First-principles data

r²SCAN run on CuIr in P4/nmm, tetragonal finished: net spin moment = 0.0 μB per atom
r²SCAN+rVV10 run on RuFeEr(101) surface in Imma, orthorhombic finished: work function = 3.1 eV
r²SCAN+rVV10 run on Pt2Mo-type Ni2V in Immm, orthorhombic finished: ρ = 8.47 g cm⁻³, decomposition energy ΔEd (compound minus competing phases) = -10 meV atom⁻¹, cohesion energy = 5.15 eV/atom, total density of states (TDOS) at EF = 0.81 per eV per atom
r²SCAN run on AgCdInS3 in Cm finished: computed band gap Eg = 0.6 eV
r²SCAN run on Zr3AsN(010) surface in Cmcm, orthorhombic finished: surface energy = 1.7 J/m^2
derived from HSE06, and from the study of doping limits (r²SCAN, against HSE06's band edges) run on NaGe3P3 in Pmc21, orthorhombic finished: Fermi energy range ΔEF between the two doping limits = 1.02 eV
r²SCAN run on Al2Li3 in R-3m, rhombohedral finished: ρ = 1.53 g cm⁻³, decomposition energy ΔEd (compound minus competing phases) = -9 meV atom⁻¹, cohesion energy = 2.58 eV/atom, total density of states (TDOS) at EF = 0.19 per eV per atom
HSE06 run on C4H4I2 in P-1 finished: computed smallest direct gap = 3.66 eV, computed energy gap including spin-orbit interaction = 3.44 eV
PBEsol run on NbSi in Cmcm, orthorhombic finished: net spin moment = 0.0 μB per atom
RPA, on RPBE's structures run on CuRhSr2(0001) surface in R3m, rhombohedral finished: E_ads(H) from the RPA = -0.50 eV
r²SCAN+U run on Cu7LaO12 in Im-3, cubic finished: ρ = 6.62 g cm⁻³, decomposition energy ΔEd (compound minus competing phases) = 83 meV atom⁻¹
HSE06 run on Er2Hf2O7 in Fd-3m finished: ρ = 9.50 g cm⁻³, decomposition energy ΔEd (compound minus competing phases) = 62 meV atom⁻¹
r²SCAN run on SnTi2Si3 in C2221, orthorhombic finished: ρ = 5.25 g cm⁻³, decomposition energy ΔEd (compound minus competing phases) = 205 meV atom⁻¹, cohesion energy = 4.77 eV/atom, total density of states (TDOS) at EF = 0.35 per eV per atom
HSE06 run on AlZn2AgSe4 in I-42m, tetragonal finished: computed smallest direct gap = 2.26 eV, computed energy gap including spin-orbit interaction = 2.18 eV
the study of a defect (r²SCAN+rVV10, along one configuration coordinate) run on Ag2S3 in Fdd2, orthorhombic, Sn-for-S substitution finished: defect emission linewidth (FWHM) at room temperature = 0.24 eV, Huang–Rhys parameter S of the defect center = 8.2
HSE06 run on Ca2VO3 in C2/m finished: highest magnetic moment on any atom = 2.27 μB, μ0M = 0.00 T, energy by which FM order is favored over the best competing order = -88 meV per magnetic atom
r²SCAN run on RhAsPo in P213, cubic finished: mean atomic volume = 21 Å^3/atom
RPBE run on Cu5Ca(10-10) surface in P6/mmm, hexagonal (remark: relaxed again to a volume 9% larger than its try's) finished: hydrogen adsorption energy calculated with the RPBE functional = -0.46 eV, sulfur adsorption energy calculated with the RPBE functional = -2.31 eV, RPBE adsorption energy of H relative to that of S = 1.85 eV
r²SCAN+rVV10 run on CaMgPb in Pnma, (013) surface finished: work function = 3.5 eV
RPBE run on Ni7CoGe8(-111) surface in P-1, triclinic (remark: on (−111), next to Co, Ge and Ni) finished: dissociative adsorption barrier of gas-phase N2 (RPBE) = 3.14 eV, RPBE energy barrier for N2 dissociation from the molecularly adsorbed state = 3.43 eV, RPBE transition-state energy for N2 dissociation = 3.141 eV, RPBE dissociative adsorption energy of N2 (adjacent fragments) = 3.00 eV
r²SCAN run on Ru3Re(20-21) surface in P63/mmc, hexagonal finished: surface energy = 3.3 J/m^2
PBEsol run on Rh2LiSi2 in P4/mbm, tetragonal finished: computed band gap Eg = 0.0 eV
r²SCAN+rVV10 run on BiWSbO6 in C2 finished: net spin moment = 0.0 μB per atom
r²SCAN run on tetragonal dichromium boride, dilute Zr dopant finished: Cr-site substitutional solution enthalpy of Zr = 1.64 eV, ΔH_sol(Zr on Cr site) at saturation = 3.13 eV, misfit volume of substitutional zirconium on the chromium sublattice = 10.8 Å^3